## hexagonal Ga2La (P6/mmm)
r2SCAN meta-GGA results
bulk modulus: 73 GPa

## Ca2Au4Al3Ge (P-4m2)
r2SCAN meta-GGA results
real dielectric function ε_1(633 nm): -17
imaginary relative permittivity (2nk) at 633 nm: 15

## orthorhombic AgBaSe2TeY (Cmcm)
r2SCAN+rVV10 results
hole effective mass along a: 0.25 mₑ
effective hole mass along the crystallographic c axis: 0.80 mₑ
hole eff. mass (b direction): 2.6 mₑ

## monoclinic Sc3Te6Y (P2_1/m)
r2SCAN+rVV10 results
splitting of the top two valence bands: 0.19 eV